Calculated properties

Ca2BiO2(AsO4) [Cmc21] by DD-r²SCANH with spin-orbit coupling -> calculated energy band gap 5.37 eV
PtAsS [P2_13] by HSE06 -> calculated energy band gap 0.00 eV